tungsten silicide (WSi2) (I4/mmm), Ga replacing W at a stacking fault with (110) fault plane, with a shift of 1/4[1-11] by RPBE on r2SCAN geometries (remark: not checked against measurements) -> E_seg at the site nearest the fault plane, negative for binding -0.048 eV, segregation energy at the lowest-energy site near the fault (negative = bound) -0.298 eV
amorphous oxide of Ga and Zn in the atomic ratio 1:2, O atom (bonded to 3 Zn; to 4 Zn without the defect; 3.41 Å from the defect) at an O vacancy holding one H (charge +1; as H on metal; the missing O was bonded to 1 Ga and 3 Zn; nearest metals Ga at 1.8 Å, Zn at 1.9 Å, Zn at 2.4 Å, Zn at 3.0 Å and Zn at 3.2 Å) by HSE06 on r2SCAN geometries (remark: such values missed their lab check; a learned potential made the glass; the sign means little, as η is near 1) -> ¹⁷O NMR quadrupolar coupling parameter C_Q 3.45 MHz
HCl(ads) on Si-terminated t-MoSi2(112) (O precoverage = 14.5 nm⁻²), 1.24 nm² cell by optB88-vdW//rev-vdW-DF2 (remark: the same calculation in rev-vdW-DF2 missed its lab check on clean surfaces; the surface itself rearranges; the layer has a lower arrangement that the search missed; may include a further rebuilding of the surface) -> E_ads (negative if bound) -0.35 eV, ΔΔE_ads vs. clean surface (positive = weaker binding) -0.04 eV
gaseous AlCl2(SMe)⁺, doublet, cation of: dichloro(methanethiolato)aluminium by ωB97X-D3(BJ) -> Al–Cl distance (center to ligand) 2.026 angstrom, r(Al-S) 2.334 angstrom, angle subtended at Al by two Cl atoms 138 °, minimum bond angle θ(Cl–Al–S) 110 °, widest Cl–Al–S angle 112 °
O in place of N at the 180° domain wall on (10-10) in wurtzite AlN, the zigzag inversion boundary IDB*, at +4% biaxial strain across the polar axis, charge +1, one defect per 94 Å² of wall, wall moving held flat by LDA on r2SCAN+rVV10 geometries (remark: not checked against measurements) -> domain-wall propagation barrier in the absence of the defect, at equal wall area 1.817 eV
amorphous Al2O3 with 7.2 F atoms/nm², F atom (bonded to W, and to Al of the surface; one of 3 alike) of intact adsorbed WF6, coverage 0.90 per nm² by r2SCAN ΔSCF on r2SCAN+rVV10 geometries (remark: its lab check passed, but had no case like this; one small patch, and a learned potential made the glass; the surface is metastable, as it has a lower form; a bond of the surface opens) -> binding energy Eb of the fluorine 1s level with respect to the vacuum level of the surface without adsorbates (calibrated to one measured line) 692.66 eV
amorphous InGaZnO4, O atom (bonded to 2 Ga and 1 Zn; 2.56 Å from the defect) at interstitial H (charge -1; as H on metal; nearest metals Ga at 1.7 Å, Zn at 1.7 Å, Ga at 3.0 Å, In at 3.3 Å and Ga at 3.4 Å) by r2SCAN meta-GGA (remark: not checked against measurements; a learned potential made the glass; the structure isn't a minimum in HSE06; usually not the lowest form at this charge; without the cell's charged background, about 0.2 eV higher per unit of positive charge; with the core hole its sign may differ) -> ΔEB(O 1s, initial state) with respect to the pristine-film O average -0.41 eV, ΔEB(O 1s, initial state) with respect to the same site in the defect-free cell -0.50 eV
a regular Si-Si bond near the interface of SiO2 on Si(001), 0.2 Å into the amorphous SiO2 from interface 2, total charge 0, reaction: Si-Si + NH3 → Si-NH2 + H-Si by RPBE (remark: one path at one site in one model; the bonds that change differ from those named; not checked against measurements) -> EIS − E(site⁰) − E(NH3, gas) 0.51 eV, energy of the transition state with respect to the neutral site plus free NH3 3.44 eV, energy of the final state with respect to the neutral site plus free NH3 2.75 eV
homogeneous gas reaction PtCl2(CO)2 + SiH3 → PtCl(CO)2 + SiH3Cl (abstraction route) by transition-state theory with Eckart tunneling on ωB97M-V//ωB97X-D3(BJ) (remark: not checked against measurements; in ωB97M-V at 300 °C it's limited by collisions, so only an upper bound; overstated, as the saddle lies below the reactants; strong spin-orbit coupling is left out) -> log10 of the per-collision reaction probability at 100 °C in the high-pressure limit 0.0, log10 of the per-collision reaction probability at 200 °C in the high-pressure limit 0.0, log10 of the per-collision reaction probability at 300 °C in the high-pressure limit 0.0, log10 of the per-collision reaction probability at 400 °C in the high-pressure limit -0.1
V_O–N complex near the a-Al2O3/a-InGaZnO4 interface, 1.5 Å into the amorphous InGaZnO4 from interface 1 by HISS (remark: one site in one model; the glass itself may hold the carrier; includes a wider rearrangement of the stack; the same calculation in HSE06 missed its lab check) -> +1/-1 CTL referenced to the VBM of amorphous InGaZnO4 2.60 eV
reaction of SiH2I2 with N2H4 to form SiHI2NHNH2 and H2 in the gas phase by ωB97X-D3(BJ) -> entropy of activation at 298 K and 1 bar (singlet pathway, from separated reactants) -164.1 J/(mol K), zero-point energy correction to the activation enthalpy from separated reactants (singlet pathway) -7.8 kJ mol⁻¹
gaseous AlS, name: aluminium monosulfide by r2SCAN-D4//ωB97X-D3(BJ) (remark: not checked against measurements) -> vertical ionisation energy (VIE) 9.31 eV, adiabatic ionization energy 9.12 eV, EA_v 2.44 eV, EA_adiab 2.49 eV, vertical detachment energy of the anion 2.52 eV
P42/nmc tetragonal HfO2 containing 3.12% lanthanum and 3.12% niobium on the metal sites, stress-free, one quasi-random Hf30LaNbO64 cell by DFT-LDA (remark: the same calculation in r2SCAN+rVV10 missed its lab check; the tetragonal cell is distorted, and is tetragonal only on average) -> orientationally averaged static dielectric constant, clamped cell 30.3, lowest principal clamped static permittivity ε^S 19.8, intermediate principal static dielectric constant (strain-clamped) 34.4, maximum principal static dielectric constant, strain-clamped 36.6
aqueous Si(OH)3-H + HF reaction (Si-H cleavage), 3 further explicit waters, etchant at 1 mol/L, associative path by r2SCAN-D4/SMD//B3LYP-D4 (remark: this method missed its lab check) -> G_rel of the reactant complex (RC) at 25 °C, with the infinitely separated reactants set to zero 9.3 kJ mol⁻¹, Gibbs energy change at 25 °C on going from the separated reactants to transition state 1 (Si-F formation accompanied by 2 H transfers) 40.8 kJ mol⁻¹, relative Gibbs energy of the intermediate adduct (25 °C, separated reactants taken as zero) 40.0 kJ mol⁻¹, Gibbs free energy of TS2 (Si–H bond cleavage with H transfer) relative to the separated reactants at 25 °C 50.8 kJ mol⁻¹, Gibbs free energy of the product complex relative to the separated reactants at 25 °C -96.7 kJ mol⁻¹
surface reaction CH3C(O)2CHC(CH3)O(ads) → acac(ads) + O(ads) on Ni(111), acac: acetylacetonate by harmonic transition-state theory on optB88-vdW//rev-vdW-DF2 (remark: the same calculation in rev-vdW-DF2 missed its lab check on barriers) -> log₁₀ of the forward rate constant kf (s⁻¹) at 200 °C 12.4, log₁₀ of the forward rate constant kf (s⁻¹) at 300 °C 12.5, log₁₀ of the forward rate constant kf (s⁻¹) at 400 °C 12.6, log10 of the site-normalized backward rate constant in s⁻¹ at unit coverages, 300 °C 3.2
Al,Nb-codoped polar orthorhombic HfO2 (Pca2₁) with 6.25% Al and 6.25% Nb on the cation sites, stress-free, one quasi-random Hf28Al2Nb2O64 cell, single domain, axis 1 the long one and 3 along the polarization as counted from fluorite by r2SCAN+rVV10 -> clamped-ion piezoelectric coefficient e33 0.59 C/m2, e33^int -2.16 C/m2, elastic stiffness coefficient C33, clamped-ion contribution 460 GPa
MoCl5 at the CH3-terminated Si(111) surface, one CH3 per topmost Si, coverage 0.87 per nm², intact by r2SCAN+rVV10 (remark: the gap nearly closes, so it's sensitive to the cell and method) -> energy cost of deforming the surface to its adsorbed geometry 0.03 eV, E_def(adsorbate) 0.08 eV, ΔE_int of the deformed adsorbate and slab -0.98 eV, nonlocal dispersion component of E_ads -0.31 eV, ΔE_ZPE on adsorption 0.01 eV, harmonic wavenumber of the highest-frequency adsorbate mode 450 cm⁻¹
o-HfO2:Si (Pca2₁, 12.5% of cations) with the dopants filling successive neighbouring cation planes stacked along [100], stress-free, Hf28Si4O64 cell by DFT-LDA -> orientationally averaged static dielectric constant, clamped cell 21.9, static dielectric constant along the long a axis at fixed strain 18.4, ε22^S (static) 23.3, static dielectric constant along the polar c axis at fixed strain 24.1
atomic O adsorbed on amorphous Si3N4 with 4.3 F and 4.3 NH per nm², coverage 0.86 per nm² by ωB97M-V//r2SCAN+rVV10 (remark: not checked against measurements; one small patch, and a learned potential made the glass; the surface is metastable, as it has a lower form; a bond of the surface opens) -> adsorption energy E_ads (negative = exothermic) -5.53 eV, binding energy relative to ½ O2 (negative = more stable than ½ O2) -2.85 eV
conversion of SiF2(NH2)(N(SiH3)2) and H2O into SiF2(OH)(NH2) and SiH3(NHSiH3) in water, undissociated molecules at 1 mol/L in pure water, no explicit solvent by ωB97M-V/SMD//B3LYP-D4 (remark: checked against only a few measurements) -> ΔrG(25 °C) -40.7 kJ mol⁻¹, ΔE_rxn (electronic) -18.5 kJ mol⁻¹
Hf(CH3)2 adsorbed on HfN(100) exposing both Hf and N atoms by RPBE//rev-vdW-DF2 (remark: the same calculation in rev-vdW-DF2 missed its lab check) -> ΔEf (vs. Hf(s), CH4(g), H2(g)) 1.67 eV
wurtzite-type AlN with zinc substituted on 16.7% and vanadium on 8.33% of the cation sites, stress-free, one quasi-random Al36Zn8V4N48 cell by r2SCAN+rVV10 -> density ρ 3.840 g/cm^3
La,Mo-codoped polar orthorhombic ZrO2 (Pca2₁) with 6.25% La and 3.12% Mo on the cation sites, stress-free, one quasi-random Zr29La2MoO64 cell by DFT-LDA -> orientationally averaged static dielectric constant, clamped cell 27.3, static dielectric constant along the long a axis at fixed strain 22.9, ε22^S (static) 29.9, static dielectric constant along the polar c axis at fixed strain 29.1
nitrided SiO2 on Si0.75Ge0.25(110) strained to Si, mean line of the regular O atoms inside the amorphous SiO2 in a stack by PBEsol on HSE06 geometries (remark: one small model of the interface) -> σ of the initial-state O 1s core-level shifts over atoms 0.14 eV
rutile GeO2 (P42/mnm), vacancy of O, charge +2 by r2SCAN meta-GGA -> mean QTAIM charge q(Ge) of 2 atoms 2.1 Å from the centre of the defect 2.51 e, Bader effective charge of an individual Ge atom at a distance of 2.2 Å from the defect center 2.50 e, Bader effective charge of an individual O atom at a distance of 2.2 Å from the defect center -1.25 e, mean QTAIM charge q(O) of 8 atoms 2.6 Å from the centre of the defect -1.27 e, mean QTAIM charge q(O) of 2 atoms 2.9 Å from the centre of the defect -1.27 e, mean QTAIM charge q(O) of 2 atoms 3.2 Å from the centre of the defect -1.29 e
ZrGeSb (P4/nmm), r2SCAN structure by PBEsol + Boltzmann transport with a constant mean free path (remark: not checked against measurements) -> transverse orbital magnetoresistance Δρ/ρ at Bλ = 100 T nm (averaged over three axes) 1.4 %, transverse orbital magnetoresistance Δρ/ρ at Bλ = 1000 T nm (averaged over three axes) 43 %, longitudinal orbital MR (three-axis average, field × mean free path = 100 T nm) 0.63 %, longitudinal orbital MR (three-axis average, field × mean free path = 1000 T nm) 15 %
an antiparallel bilayer of HfS2 in AbC AcB stacking, under a vertical pressure of 1 GPa, sites lettered from the bottom, anions in capitals by rev-vdW-DF2 with spin-orbit coupling (remark: not checked against measurements) -> VBM at Γ relative to the vacuum level above -6.384 eV, VBM weight on layer 1 from the bottom 68 %, VBM weight on layer 2 from the bottom 32 %, M-valley conduction band edge Ec relative to the vacuum level on the upper side -5.348 eV, proportion of the conduction-band-edge state localised in layer 1 from the bottom 21 %, proportion of the conduction-band-edge state localised in layer 2 from the bottom 79 %
bare TiN(100) surface, reaction BuCN → C5H8N* + H* (by C-H scission, on the surface's metal atoms; BuCN = pentanenitrile), 1.16 nm² cell by optB88-vdW//r2SCAN+rVV10 (remark: not checked against measurements) -> ΔEr for forming the adsorbed products from the non-interacting reactants -0.84 eV
free pair of neutral gallium atoms, lowest electronic state found, relative to the separate atoms by scalar-relativistic LDA (remark: not checked against measurements) -> interatomic potential energy U(r) at r = 0.25 Å 9808.9 eV, interatomic potential energy U(r) at r = 0.3 Å 6453.0 eV, interatomic potential energy U(r) at r = 0.35 Å 4290.1 eV, interatomic potential energy U(r) at r = 0.4 Å 2910.9 eV, interatomic potential energy U(r) at r = 0.45 Å 2054.8 eV, interatomic potential energy U(r) at r = 0.5 Å 1499.0 eV
amorphous HfO2 with 6.7 OH per nm², HfCl4 adsorbed on a full inhibitor layer of acetic acid (bound by AcOH + OH* → C2H3O2* + H2O; 6.7 per nm²), less one molecule per cell,, 1.19 nm² cell by HSE06-D3(BJ)//r2SCAN+rVV10 (remark: not checked against measurements; one patch of a glass that a learned potential made) -> energy of molecular adsorption, with negative values meaning bound -1.79 eV
Ni + Rb system (two neutral atoms in free space), lowest electronic state found, head-on collision, by centre-of-mass energy by scalar-relativistic CCSD(T) (remark: not checked against measurements) -> r_min(E = 10 eV) 1.484 angstrom, r_min(E = 30 eV) 1.262 angstrom, r_min(E = 100 eV) 1.010 angstrom, r_min(E = 300 eV) 0.801 angstrom, r_min(E = 1000 eV) 0.588 angstrom, r_min(E = 3000 eV) 0.4083 angstrom
bond cleavage in Ti(CH3)2* to yield Ti(CH3)* and CH3* on the Si-terminated TiSi(210) slab (bulk cell with b < c < a) by harmonic transition-state theory on RPBE//rev-vdW-DF2 -> log₁₀ of the forward rate constant kf (s⁻¹) at 200 °C 0.2, log₁₀ of the forward rate constant kf (s⁻¹) at 300 °C 2.3, log₁₀ of the forward rate constant kf (s⁻¹) at 400 °C 3.8, log10 of the site-normalized backward rate constant in s⁻¹ at unit coverages, 300 °C 11.1